formula	symmetry	theory	total magnetic moment per atom [μ_B/atom]
In₂Hg₂K	I4/mmm, tetragonal	r2SCAN meta-GGA	0.00